Calculated properties

When Cd2 Hg1 Te4 Zn1 (space group Pm, no. 6) is calculated with r2SCAN, the calculated smallest direct gap is 0.753 eV.
When Ag1 Cu2 In5 (space group Cm, no. 8) (-0.8% biaxial strain in the (001) plane) is calculated with r2SCAN, the energy relative to the unstrained cell is 0.796 meV/atom and the mean in-plane stress, positive in tension is -0.639 GPa.
When NiMoH6 (space group R-3m) is calculated with PBEsol+SOC, the calculated band gap is 0.00 eV.
We ran r2SCAN on Mo1 Ru8 (space group I4/mmm, no. 139) and found that its energy of formation is 0.10 eV per atom.
We ran HISS on Co2 Cu1 Nb1 Ti1 (space group Pmc2<sub>1</sub>, no. 26) and found that its calculated band gap is 0.00 eV.
When Bi1 Sb1 Te3 (space group Cc, no. 9) is calculated with MACE-MPA-0 (machine-learned potential), the volume is 35.6 Å³ per atom.
We ran PET-MAD-S 1.6 (machine-learned potential) on Hf3 Mo4 (space group I4/mmm, no. 139) and found that its energy of formation is -0.05 eV per atom.
We ran optB88-vdW on tetragonal CsO2 (space group I4/mmm) (+2.4% biaxial strain in the (001) plane) and found that its mean Fermi velocity is 0.925 10⁵ m/s, its energy relative to the unstrained cell is 4.460 meV/atom and its mean in-plane stress, positive in tension is 1.416 GPa.
We ran HSE06 on Ge1 Mg2 Te4 (space group I-42m, no. 121) and found that its elastic constant C33 is 28.99 GPa, its elastic constant C44 is 16.31 GPa, its Poisson's ratio (Hill average) is 0.310, its longitudinal speed of sound in a polycrystal is 2.925 km/s, its transverse speed of sound in a polycrystal is 1.536 km/s and its elastic Debye temperature is 156.0 K.
We ran PBEsol0 on Be2 Cd2 S1 Se4 Zn1 (space group Cm, no. 8) (P1 order with 50% unlike pairs) (remark: doubtful: it includes the strain energy of another functional's geometry) and found that its energy relative to the Cm order with 42% unlike pairs is 4.636 meV/atom.
We ran HSE06 on Si1 Te4 Zn2 (space group I-42m, no. 121) and found that its calculated smallest direct gap is 2.436 eV.
We ran PET-OMat-S (machine-learned potential) on Ta2 W7 (space group P-3m1, no. 164) (remark: without LO-TO splitting) and found that its top optical phonon is 194 cm⁻¹.
When wolframite-type GaTaO4 (space group P2/c) is calculated with r2SCAN, the volume is 10.7 Å³ per atom.
When ScHOSe (space group P21/m) is calculated with EV93, the mean electronic relative permittivity is 6.657 and the long-wavelength refractive index (mean over directions) is 2.580.
We ran LDA+SOC on USi3 (space group Pm-3m) (+1% biaxial strain in the (001) plane) and found that its density of states within about 0.2 eV of the Fermi level is 0.895 states/eV per atom, its mean Fermi velocity is 3.635 10⁵ m/s, its energy relative to the unstrained cell is 2.812 meV/atom and its mean in-plane stress, positive in tension is 2.799 GPa.
We ran r2SCAN on As3 Ir2 N1 (space group P2<sub>1</sub>, no. 4) (remark: doubtful) and found that its hole mass (harmonic mean over directions) is 0.628 m_e.
We ran r2SCAN+rVV10 on RbAuF6 (space group R-3) and found that its volume is 14.9 Å³ per atom.
We ran HSE06+D3 on C<sub>16</sub>H<sub>24</sub>Br<sub>4</sub>CuN<sub>2</sub> (space group C2, no. 5) and found that its mean distance from the Br site to its 3 nearest neighbours is 2.472 Å.
We ran HSE06+D3 on C<sub>20</sub>H<sub>14</sub>N<sub>2</sub> (space group P-1, no. 2) (at 1 GPa) and found that its longest distance from C to its first shell of neighbours is 1.427 Å and its change in volume is -5.874 %.
When Br6 K2 U1 (space group Fm-3m, no. 225) is calculated with PBEsol (remark: doubtful), the calculated band gap is 0.00 eV.
When Al3 N1 P2 (space group P3m1, no. 156) is calculated with WC, the elastic constant C44 is 42.08 GPa, the Poisson's ratio (Hill average) is 0.301, the Vickers hardness (empirical estimate) is 7.146 GPa, the longitudinal speed of sound in a polycrystal is 8.034 km/s, the transverse speed of sound in a polycrystal is 4.290 km/s and the elastic Debye temperature is 556.1 K.
We ran HSE06+BSE on CF5NS2 (space group P-1) and found that its binding energy of the lowest direct exciton is 3.622 eV.
When hcp Mg (space group P63/mmc) is calculated with r2SCAN, the lowest optical phonon at the zone centre (negative if imaginary) is 133.6 cm⁻¹.
We ran r2SCAN on CrRhPtPd (space group P4mm) (+3% biaxial strain in the (100) plane) and found that its calculated band gap is 0.00 eV.